Calculated properties

Within r2SCAN, Nb2ZnIn [P4/mmm] is found to have a ρλ along the worst axis of 21.4 ×10⁻¹⁶ Ω m².
Within r2SCAN+rVV10, As$_3$CTe$_4$Y$_8$ [R$\bar{3}$m] is found to have a ρλ along the worst axis of 40.4 ×10⁻¹⁶ Ω m².
MgRuIn2 [Cmcm] was studied in r2SCAN, where its ρλ along the worst axis equals 53.0 ×10⁻¹⁶ Ω m².
Au$_7$Ba$_2$Sb [P$\bar{4}$m2] was studied in r2SCAN, where its ρλ along the worst axis equals 64.3 ×10⁻¹⁶ Ω m².
AgAu$_5$Ba$_6$ [Immm] was studied in r2SCAN, where its ρλ along the worst axis equals 13.8 ×10⁻¹⁶ Ω m².
Within r2SCAN, Hf$_4$NiZn [P4/mcc] is found to have a ρλ along the worst axis of 14.0 ×10⁻¹⁶ Ω m².
Sr3Hg2Sb4 [C2/m] was studied in r2SCAN+rVV10, where its ρλ along the worst axis equals 397 ×10⁻¹⁶ Ω m².
Au$_2$Bi$_4$LaY [P4mm] was studied in r2SCAN+rVV10, where its ρλ along the worst axis equals 35.1 ×10⁻¹⁶ Ω m².
CrGeNO [P4/mmm] was studied in r2SCAN, where its ρλ along the worst axis equals 43.5 ×10⁻¹⁶ Ω m².
Au$_2$PdZn$_6$ [C2/m] was studied in r2SCAN, where its ρλ along the worst axis equals 17.1 ×10⁻¹⁶ Ω m².
CaS$_2$Y [P6$_3$/mmc] was studied in r2SCAN, where its ρλ along the worst axis equals 20.2 ×10⁻¹⁶ Ω m².
Ca$_3$MgZn$_8$ [R3m] was studied in r2SCAN, where its ρλ along the worst axis equals 14.0 ×10⁻¹⁶ Ω m².
HfInScZr [P4/nmm] was studied in r2SCAN, where its ρλ along the worst axis equals 29.2 ×10⁻¹⁶ Ω m².
MgRh$_4$Sc$_5$ [P4/mmm] was studied in r2SCAN, where its ρλ along the worst axis equals 22.7 ×10⁻¹⁶ Ω m².
Within r2SCAN, Mg$_3$Sc$_4$Th [P4/mmm] is found to have a ρλ along the worst axis of 19.4 ×10⁻¹⁶ Ω m² and a spin polarization of the current of 4 %.
Within r2SCAN, Sc2RuZn3 [R-3m] is found to have a ρλ along the worst axis of 16.0 ×10⁻¹⁶ Ω m².
Within r2SCAN, Ba$_3$Cu$_2$Ga$_9$ [Immm] is found to have a ρλ along the worst axis of 32.5 ×10⁻¹⁶ Ω m².
Within r2SCAN, Ag$_7$Ba$_2$Mg$_{12}$ [P$\bar{6}$] is found to have a ρλ along the worst axis of 30.8 ×10⁻¹⁶ Ω m².
Within r2SCAN, Ca$_3$Pd$_3$Sn$_8$ [C2/m] is found to have a ρλ along the worst axis of 32.8 ×10⁻¹⁶ Ω m².
Within r2SCAN+rVV10, AuBa$_6$Pd$_2$ [C2/m] is found to have a ρλ along the worst axis of 35.2 ×10⁻¹⁶ Ω m² and a spin polarization of the current of 23 %.
Within r2SCAN+rVV10, La6AgTe5 [C2/m] is found to have a ρλ along the worst axis of 43.8 ×10⁻¹⁶ Ω m².
As$_4$La$_2$Rh$_3$Sc [P$\bar{4}$m2] was studied in r2SCAN, where its ρλ along the worst axis equals 57.6 ×10⁻¹⁶ Ω m².
Within r2SCAN, Ga$_3$Mg$_3$Pd$_2$Pt [P$\bar{6}$2m] is found to have a ρλ along the worst axis of 19.3 ×10⁻¹⁶ Ω m².
Within r2SCAN, Au$_8$Ca$_3$Sb$_3$ [C2/m] is found to have a ρλ along the worst axis of 45.7 ×10⁻¹⁶ Ω m².